## cubic Li3Bi (Fm-3m, cubic), Ca dopant on a Li site (next to 4 Bi and 4 Li), 1 out of 24
DFT (LDA) results
remark: doubtful: it includes the strain energy of another functional's geometry
ΔE_sub: 0.77 eV

## IrO2 (P42/mnm), P substituting for O, 1 in 16
DFT (PBE) results
ΔE_sub: 2.15 eV

## CsMn2P2 (I4/mmm, tetragonal), Te dopant on a P site, 1 out of 10
SevenNet-l3i5 (machine-learned potential) results
ΔE_sub: 0.67 eV

## TaNbC (P3m1), Mo substituting for Ta, 1 in 9
DFT (PBE) results
ΔE_sub: 0.74 eV

## InAlAs2 (R3m, rhombohedral), Pb dopant on an In site, in-plane biaxial strain of -1.2%, (0001) orientation (pseudocubic {111}), 1-in-7 substitution
DFT (PBEsol) results
remark: doubtful: it includes the strain energy of another functional's geometry
ΔE_sub: 1.38 eV

## Sn3Si5Ge8 (Pmm2, orthorhombic), Ga dopant on a Si site (site 3 of 4), 1 out of 10
LAK results
remark: doubtful: it includes the strain energy of another functional's geometry
ΔE_sub: -0.20 eV

## BiSbSe2Te, P dopant on a Te site in a sheet, 1 out of 7
r2SCAN+D3(BJ)-ATM results
remark: doubtful: it includes the strain energy of another functional's geometry
ΔE_sub: 1.20 eV

## Hg2Zn3S5 (Cm, monoclinic), P dopant on a S site (site 2 of 5), 1 out of 15
DFT (PBEsol) results
remark: doubtful: it relaxed to a cell whose proportions differ from the given one's by over 8%
ΔE_sub: 2.18 eV

## rocksalt CdS (Fm-3m, cubic), Zn dopant on a Cd site, 1 out of 16
DFT (PBEsol) results
ΔE_sub: 0.13 eV

## GeSi9 (R3m, rhombohedral), Al dopant on a Si site (site 4 of 9), 1 out of 36
PET-OMat-S (machine-learned potential) results
ΔE_sub: 0.68 eV

## Ga4AlSb5 (Cm, monoclinic), P dopant on a Sb site (site 1 of 5), 1 out of 15
DFT (LDA) results
remark: doubtful: it includes the strain energy of another functional's geometry
ΔE_sub: -0.34 eV

## RuVCN (P3m1, trigonal), Sb dopant on a vanadium site (next to 6 N), 1 out of 8
DFT (PBEsol) results
ΔE_sub: 7.31 eV

## GaAl3O6 (R-3, rhombohedral), Ge dopant on a Ga site, 1 out of 4
DFT (PBE) results
ΔE_sub: 2.75 eV

## Hf2Ta2NbC5 (C2/m, monoclinic), S dopant on a C site (next to 1 Hf, 2 Nb and 3 Ta), 1 out of 15
DFT (r2SCAN) results
ΔE_sub: 0.64 eV

## ScTiN2 (P4/mmm), Al substituting for Sc, 1 in 8
SevenNet-l3i5 (machine-learned potential) results
ΔE_sub: 1.69 eV

## 1T-TiS2 (P-3m1), Al substituting for Ti, 1 in 9
PBE+D3(BJ) results
ΔE_sub: 1.95 eV

## TiSnS3Se (P3m1), Bi substituting for Se, 1 in 4
PET-OMat-S+D3(BJ) (machine-learned potential) results
ΔE_sub: 1.73 eV

## TiO2 (Pnma, orthorhombic), Pd dopant on a Ti site, 1 out of 8
DFT (PBE) results
ΔE_sub: 10.06 eV

## HfTiO4 (Pmn21, orthorhombic), Sb dopant on a Ti site, 1 out of 4
PET-OMat-S (machine-learned potential) results
ΔE_sub: 6.20 eV

## HfZr4N5 (I4/m), C substituting for N (next to 2 Hf and 4 Zr), 1 in 20
DFT (PBE) results
ΔE_sub: 1.28 eV

## Sc3InGaN5 (Cm), Y substituting for Sc (site 3 of 3), 1 in 9
PET-MAD-S 1.6 (machine-learned potential) results
ΔE_sub: 0.83 eV

## AlNbO4 (Pbcn, orthorhombic), N dopant on an O site (next to 1 Al and 2 Nb), 1 out of 32
MACE-MPA-0 (machine-learned potential) results
ΔE_sub: 4.77 eV

## Ga2AlAs3 (Imm2), Bi substituting for As (next to 1 Al and 3 Ga), under +0.75% of biaxial strain in the (001) plane, 1 in 15
DFT (LDA) results
remark: doubtful: it includes the strain energy of another functional's geometry
ΔE_sub: 1.02 eV

## Sc2Ge2Te5 (P-3m1, trigonal), I dopant on a Te site (next to 3 Sc), 1 out of 20
SevenNet-l3i5 (machine-learned potential) results
remark: doubtful: it includes the strain energy of another functional's geometry
ΔE_sub: -0.63 eV

## HfZr3O8 (Amm2, orthorhombic), Sn dopant on a Zr site (site 1 of 2), 1 out of 6
DFT (PBE) results
ΔE_sub: 5.80 eV

## diamond cubic Si (Fd-3m), In substituting for Si, 1 in 32
DFT (PBE) results
remark: doubtful
ΔE_sub: 1.34 eV

## GeSi5 (P2/m, monoclinic), N dopant on a Ge site, 1 out of 4
DFT (PBE) results
remark: doubtful: it includes the strain energy of another functional's geometry
ΔE_sub: 1.23 eV

## W2Mo2S7Te (P1), P substituting for S (site 7 of 7), 1 in 14
rVV10 results
ΔE_sub: 1.72 eV

## In3P2Sb (P3m1, trigonal), Se dopant on a Sb site, 1 out of 4
PET-OMat-S (machine-learned potential) results
ΔE_sub: -0.97 eV

## Pt4Ni4Ge3Si5 (Pm, monoclinic), Fe dopant on a Ni site (next to 4 Pt and 6 Si), 1 out of 8
DFT (PBEsol) results
ΔE_sub: -0.08 eV

## wurtzite AlP (P63mc), Sb substituting for P, 1 in 18
PET-OMat-S (machine-learned potential) results
ΔE_sub: 1.41 eV

## Ni2Al5 (P63/mmc, hexagonal), Fe dopant on a Ni site (9-fold site), 1 out of 8
SCAN results
remark: doubtful: it includes the strain energy of another functional's geometry
ΔE_sub: 0.78 eV